Simulation summary

* amorphous In-Zn oxide (In:Zn = 1:1), Zn atom (bonded to 4 O; 3.18 Å from the defect) at an O vacancy (charge +2; the missing O was bonded to 4 In; nearest metals In at 2.2 Å, In at 2.3 Å, In at 2.4 Å, In at 2.8 Å and Zn at 3.2 Å): LAK on r2SCAN geometries (remark: such values missed their lab check; a learned potential made the glass) zinc-67 quadrupolar coupling C_Q 34.5 MHz
* amorphous In-Ga-Zn-O (In:Ga:Zn = 1:3:6), Zn atom (neighbours O at 1.85, 1.90 and 1.94 Å; nearest metal Ga at 2.98 Å; 2.41 Å from the defect) at an O vacancy (charge +2; the missing O was bonded to 2 Ga and 1 Zn; nearest metals Ga at 1.6 Å, Ga at 2.0 Å, Zn at 2.4 Å, Ga at 3.3 Å and Zn at 3.3 Å): HSE06 on r2SCAN geometries (remark: such values missed their lab check; a learned potential made the glass; includes a lasting rearrangement of the glass) zinc-67 quadrupolar coupling C_Q 57.3 MHz, EFG asymmetry parameter η 0.19
* amorphous Ga-Zn oxide (Ga:Zn = 2:1), Zn atom (bonded to 3 O; 2.93 Å from the defect) at interstitial H (charge +1; as a hydroxyl; nearest metals Ga at 2.3 Å, Ga at 2.5 Å, Ga at 2.5 Å, Ga at 2.7 Å and Zn at 2.8 Å): r2SCAN (remark: such values missed their lab check; a learned potential made the glass; includes a lasting rearrangement of the glass; the sign means little, as η is near 1) zinc-67 quadrupolar coupling C_Q 42.6 MHz, EFG asymmetry parameter η 0.90
* amorphous Ga-Zn mixed oxide with a molar Ga-to-Zn ratio of 1:5, Zn atom (bonded to 5 O; 3.23 Å from the defect) at interstitial H (charge -1; as a hydroxyl; nearest metals Zn at 2.3 Å, Zn at 2.4 Å, Zn at 2.6 Å, Ga at 2.6 Å and Zn at 2.6 Å): HSE06 on r2SCAN geometries (remark: such values missed their lab check; a learned potential made the glass; metals trap two of the electrons, and in HSE06 such forms are almost never as stable as charge +1; includes a lasting rearrangement of the glass) zinc-67 quadrupolar coupling C_Q -10.2 MHz
* amorphous In-Zn mixed oxide with a molar In-to-Zn ratio of 1:5, Zn atom (bonded to 4 O; 3.77 Å from the defect) at an O vacancy with one H 2.7 Å away (charge -1; as H on metal; the missing O was bonded to 4 Zn; the metals nearest to the vacant site are Zn at 1.6 Å, Zn at 1.7 Å, Zn at 1.7 Å, Zn at 2.8 Å and Zn at 3.1 Å): r2SCAN (remark: such values missed their lab check; a learned potential made the glass; metals trap two of the electrons, and in HSE06 such forms are almost never as stable as charge +1) zinc-67 quadrupolar coupling C_Q 21.8 MHz, EFG asymmetry parameter η 0.29
* amorphous Ga-Zn oxide (Ga:Zn = 1:1), Zn atom (bonded to 4 O; 3.70 Å from the defect) at an O vacancy holding one H (charge -1; as H on metal; the missing O was bonded to 1 Ga and 2 Zn; nearest metals Ga at 1.7 Å, Zn at 2.0 Å, Zn at 2.3 Å, Zn at 2.8 Å and Ga at 3.6 Å): LAK on r2SCAN geometries (remark: such values missed their lab check; a learned potential made the glass; it may ionize in a larger cell; metals trap two of the electrons) zinc-67 quadrupolar coupling C_Q -12.4 MHz
* amorphous In-Ga-Zn oxide (In:Ga:Zn = 2:1:2), Zn atom (neighbours O at 2.03, 2.04, 2.21 and 2.40 Å; H at 1.58 Å; nearest metal Zn at 2.68 Å; 1.58 Å from the defect) at two interstitial H from a split H2 (charge 0; as one H on metal and a hydroxyl; the metals nearest to either H are Zn at 1.6 Å, In at 2.7 Å, In at 2.8 Å, Zn at 2.8 Å and In at 3.1 Å): r2SCAN (remark: such values missed their lab check; a learned potential made the glass) zinc-67 quadrupolar coupling C_Q -30.7 MHz, EFG asymmetry parameter η 0.64
* amorphous In-Ga-Zn-O (In:Ga:Zn = 1:4:1), Zn atom (bonded to 4 O at 1.91 to 2.33 Å), sample 3, generated by quenching, no defect introduced: r2SCAN with semicore states (remark: such values missed their lab check; a learned potential made the glass) zinc-67 quadrupolar coupling C_Q -44.9 MHz